Simulation summary

According to r2SCAN meta-GGA, PtSrBaH6 (space group Pcca) has a mean atomic volume of 13.2 Å³ per atom.

According to r2SCAN meta-GGA, Ca6NiP4 (space group P63mc) has a mean atomic volume of 22.7 Å³ per atom.